Computed values

NH-terminated TiN(111) (1 ML of NH on the sites of the next N layer), surface Ti atom (bonded to 6 N; 3.5 Å below the surface's top heavy atom; one of 12 alike) / r2SCAN ΔSCF on r2SCAN+rVV10 geometries (remark: its lab check passed, but had no case like this; an idealized termination; its calibration, in a metal, may not carry over) / titanium 2p3/2 electron binding energy below the Fermi level after calibration against a single experimental peak 454.71 eV